Calculated properties

Within r²SCAN+rVV10, Heusler Co2FeGe (Fm-3m) is found to have a rigidity modulus of 106 GPa and a Young's modulus of 273 GPa.

Within PBEsol, CuSi (Immm) is found to have a rigidity modulus of 54 GPa and a Young's modulus of 143 GPa.

Within r2SCAN, Nb2Se3 (P2_1/m) is found to have a rigidity modulus of 44 GPa and a Young's modulus of 109 GPa.

Sr3Au3Al2 (Cmcm) was studied in r2SCAN, where its rigidity modulus equals 18 GPa and its Young's modulus equals 47 GPa.

Al7CuN16Ti8 (P-1) was studied in r2SCAN, where its rigidity modulus equals 183 GPa and its Young's modulus equals 447 GPa.

Within r2SCAN, RuRh4 (R-3m) is found to have a rigidity modulus of 174 GPa and a Young's modulus of 436 GPa.

M-type LuTaO4 (C2/c) was studied in r2SCAN, where its rigidity modulus equals 79 GPa and its Young's modulus equals 207 GPa.

Within r²SCAN+rVV10, Cs2SnTe4 (Pnma) is found to have a rigidity modulus of 10 GPa and a Young's modulus of 25 GPa.

GdNi5 (P6/mmm) was studied in r2SCAN, where its rigidity modulus equals 77 GPa and its Young's modulus equals 199 GPa.

Within r2SCAN, GaO3Si (C2/c) is found to have a rigidity modulus of 62 GPa and a Young's modulus of 161 GPa.

Within r²SCAN+rVV10, Ra5V3O12F (P63/m) is found to have a rigidity modulus of 25 GPa and a Young's modulus of 67 GPa.

Within r2SCAN, Be5Co3 (Im-3m) is found to have a rigidity modulus of 139 GPa and a Young's modulus of 337 GPa.